Task: estimate the r²SCAN result for tetragonal ZnNi2Fe in I4/mmm, #139.
Answer: average volume per atom 11.4 Å³/atom

Q: What does r²SCAN give for rhombohedral SnFe3Ge in R-3m, #166?
A: The average volume per atom is 15.3 Å³/atom.